{"formula": "trigonal Y3TeS2", "sg": "P-3m1", "xc": "LDA", "average DOS within approximately ±0.2 eV of the Fermi level [states/eV per atom]": 0.542}
{"formula": "Ga7NSb6", "sg": "R3m", "xc": "r²SCAN+SOC", "remark": "doubtful: it includes the strain energy of another functional's geometry", "formation enthalpy [eV/atom]": 0.0}
{"formula": "cubic Na3TeF", "sg": "Pm-3m", "case": "4 GPa", "xc": "GGA-PBEsol", "lowest optical phonon frequency at Γ (imaginary shown as negative) [cm-1]": 130.1, "average electronic part of the relative permittivity": 4.162, "directionally averaged long-wavelength refractive index": 2.040, "refractive index difference n_e − n_o": 0.000}
{"formula": "monoclinic Ag4AuSn", "sg": "C2", "case": "-1.2% [001] uniaxial strain", "xc": "GGA-PBEsol", "average volume per atom [Å^3/atom]": 18}